Calculated properties

orthorhombic Fe1 Ge1 Sc1 (Pnma, no. 62) / r2SCAN + spin-orbit coupling / magnetocrystalline anisotropy constant 0.028 MJ/m³ / MCA energy 0.0084 meV per magnetic atom
monoclinic Au1 Cu1 S2 Se2 (P2$_1$/m, no. 11) / r2SCAN / absolute value of the nuclear quadrupole coupling constant of gold 301 MHz / position of the highest-frequency peak in the gold NQR spectrum 151 MHz
orthorhombic Pd5 Pt1 Sn4 (Immm, no. 71) / r2SCAN / principal component of the electric field gradient at the platinum site 3.41 ×10²¹ V/m² / (V$_{xx}$ − V$_{yy}$)/V$_{zz}$ at the Pt site 0.81
monoclinic Ag2 Ir1 La4 Pt1 (P2/m, no. 10), 193Ir Mössbauer spectroscopy / r2SCAN / quadrupole splitting (QS) at the Ir site -0.96 mm/s / principal component of the electric field gradient at the iridium site -6.01 ×10²¹ V/m² / (V$_{xx}$ − V$_{yy}$)/V$_{zz}$ at the Ir site 0.49
trigonal Ce1 Cu1 H1 P1 (P$\bar{3}$m1, no. 164) / r2SCAN / average Bader volume per Ce atom 19.4 Å³ / average Bader volume per Cu atom 13.4 Å³ / average Bader volume per P atom 22.2 Å³ / average Bader volume per H atom 5.9 Å³
monoclinic O4 Ti1 Zr1 (P2/c, no. 13), substitutional Fe on the Zr site (Fe$_\text{Zr}$) / r2SCAN with HSE06 band edges (remark: further charges may be stable) / ε(+4/+3) − E$_v$ 0.77 eV
Zn3WN4 (Pmn21), interstitial Zn, in equilibrium with the phases into which the crystal would decompose / r2SCAN with HSE06 band edges (remark: further charges may be stable) / formation energy (charge +2, Fermi level at VBM) -0.90 eV
tetragonal Ca1 Ge1 Ir2 Ti1 (I$\bar{4}$m2, no. 119) / r2SCAN / principal component of the electric field gradient at the iridium site -29.6 ×10²¹ V/m² / (V$_{xx}$ − V$_{yy}$)/V$_{zz}$ at the Ir site 0.55 / absolute value of the nuclear quadrupole coupling constant of iridium 584 MHz / position of the highest-frequency peak in the iridium NQR spectrum 306 MHz
monoclinic Ag2 Cd1 S3 Se1 Si1 (Cm, no. 8) / r2SCAN / Ag root mean square displacement (1D RMSD) at 298 K 0.200 Å / Cd root mean square displacement (1D RMSD) at 298 K 0.146 Å / Si root mean square displacement (1D RMSD) at 298 K 0.103 Å / Se root mean square displacement (1D RMSD) at 298 K 0.137 Å / S root mean square displacement (1D RMSD) at 298 K 0.129 Å
rhombohedral Ir1 La1 O6 Sr2 (R$\bar{3}$, no. 148), 193Ir Mössbauer spectroscopy / r2SCAN / quadrupole splitting (QS) at the Ir site -4.33 mm/s / principal component of the electric field gradient at the iridium site -28.1 ×10²¹ V/m² / (V$_{xx}$ − V$_{yy}$)/V$_{zz}$ at the Ir site 0.00
orthorhombic B2 Ca1 O4 (Pbcn, no. 60), at a temperature of 300 K / r2SCAN / lattice thermal conductivity along the a axis within a single 100 nm grain 2.6 W/(m·K) / phonon thermal conductivity in the b direction inside one 100 nm grain 9.2 W/(m·K)
Ba2NiRuO6 (Fm-3m) / HSE06 / calculated energy gap 0.84 eV
hexagonal O3 Os1 Ra1 (P6$_3$/mmc, no. 194) / r2SCAN / principal component of the electric field gradient at the osmium site 15.9 ×10²¹ V/m² / (V$_{xx}$ − V$_{yy}$)/V$_{zz}$ at the Os site 0.00 / absolute value of the nuclear quadrupole coupling constant of osmium 331 MHz / position of the highest-frequency peak in the osmium NQR spectrum 165 MHz
orthorhombic O2 Pt1 Rb1 (Cmcm, no. 63) / r2SCAN shifted to the HSE06 gap / α at 589 nm (direct transitions only) 35 per μm
tetragonal Mo1 O3 Ra1 (P4/mmm, no. 123) / r2SCAN / asymptotic Curie temperature -296 K
hexagonal B6 Mo1 Nb2 (P6/mmm, no. 191) / r2SCAN / elastic stiffness C33 429 GPa
YFeCo2 (R-3m) / r2SCAN + spin-orbit coupling / magnetocrystalline anisotropy constant -0.50 MJ/m³ / MCA energy -0.062 meV per magnetic atom
tetragonal Pd1 Pt2 Sn1 (P4/mmm, no. 123) / r2SCAN / principal component of the electric field gradient at the platinum site -19.7 ×10²¹ V/m² / (V$_{xx}$ − V$_{yy}$)/V$_{zz}$ at the Pt site 0.01
Hf3O3N2 (Cmcm), Cl on O's site, site 8f at 0 0.04 0.12, in the growth that favours it most / r2SCAN with HSE06 band edges / defect formation energy E^f for a mid-gap Fermi level 1.31 eV
orthorhombic Ba2 Sn1 (Pnma, no. 62), n-type conduction / r2SCAN + spin-orbit coupling (remark: The undoped crystal's own electrons and holes change the coefficient by 10 μV/K or more up to 10¹⁹ per cm³ at 600 K and up to 10¹⁹ at 900 K, and the second set's often at heavier doping and lower temperature too. Those values hang on the gap, and on giving electrons and holes the same relaxation time. r2SCAN usually makes a gap too narrow. HSE06 gives these bands a gap of 0.38 eV) / (S²σ/τ)_max at T = 300 K 4.8 ×10¹⁰ W/(m K² s) / (S²σ/τ)_max at T = 600 K 13 ×10¹⁰ W/(m K² s) / (S²σ/τ)_max at T = 900 K 21 ×10¹⁰ W/(m K² s)
monoclinic N4 Pa1 Sr4 (C2/m, no. 12) / r2SCAN+rVV10 / calculated smallest direct gap 1.15 eV / calculated E$_{gap}$ with SO coupling 1.10 eV
hexagonal Au1 N3 Zr4 (P6$_3$/mmc, no. 194), 197Au Mössbauer spectroscopy / r2SCAN / quadrupole splitting (QS) at the Au site -4.92 mm/s / principal component of the electric field gradient at the gold site -46.4 ×10²¹ V/m² / (V$_{xx}$ − V$_{yy}$)/V$_{zz}$ at the Au site 0.00
rhombohedral Hg1 Sn2 Sr4 (R$\bar{3}$m, no. 166) / r2SCAN / principal component of the electric field gradient at the mercury site 1.95 ×10²¹ V/m² / (V$_{xx}$ − V$_{yy}$)/V$_{zz}$ at the Hg site 0.00 / absolute value of the nuclear quadrupole coupling constant of mercury 18.3 MHz / position of the highest-frequency peak in the mercury NQR spectrum 9.14 MHz
rhombohedral Ba2 O16 Zr7 (R$\bar{3}$, no. 148), substitutional Mn on the Zr site (Mn$_\text{Zr}$), Wyck. 3a, frac. coords. 0 0 0, most defect-favoring growth limit / r2SCAN with HSE06 band edges / defect formation energy E^f for a mid-gap Fermi level 1.43 eV
orthorhombic Cs1 Mn1 N2 (Cmce, no. 64) / HSE06 / calculated energy gap 0.17 eV
tetragonal Al1 Au4 Mg3 (P4/mmm, no. 123), 197Au Mössbauer spectroscopy / r2SCAN / quadrupole splitting (QS) at the Au site -0.34 mm/s / principal component of the electric field gradient at the gold site -3.13 ×10²¹ V/m² / (V$_{xx}$ − V$_{yy}$)/V$_{zz}$ at the Au site 0.25
orthorhombic Al2 O4 Sr1 (Ama2, no. 40) / r2SCAN (remark: signs depend on the cell's orientation) / frequency-doubling coefficient d$_{32}$ -0.56 pm/V / frequency-doubling coefficient d$_{31}$ -0.45 pm/V / frequency-doubling coefficient d$_{33}$ 0.37 pm/V
Ba3ReN4 (Pmn21) / r2SCAN / formation energy -0.88 eV per atom
hexagonal O1 Zn1 (P6$_3$mc, no. 186), substitutional C on the O site (C$_\text{O}$), 2b site at fractional coordinates 1/3, 2/3, 0.96, optimal growth conditions for forming this defect / r2SCAN with HSE06 band edges / formation energy (charge +4, Fermi level at VBM) -0.41 eV / formation energy (charge +3, Fermi level at VBM) 0.38 eV
hexagonal Co1 Fe1 P1 (P$\bar{6}$2m, no. 189) / r2SCAN + spin-orbit coupling / magnetocrystalline anisotropy constant -0.93 MJ/m³ / MCA energy -0.094 meV per magnetic atom
monoclinic Nb2 S4 V1 (C2/m, no. 12) / r2SCAN + spin-orbit coupling / m$_{orb}$(V) for M ∥ [0.24 0.05 1] -0.023 μB / m$_{orb}$(V) for M ∥ [−0.38 1 0.08] -0.025 μB
NbAuZn (I4mm) / r2SCAN / principal component of the electric field gradient at the gold site -7.75 ×10²¹ V/m² / (V$_{xx}$ − V$_{yy}$)/V$_{zz}$ at the Au site 0.00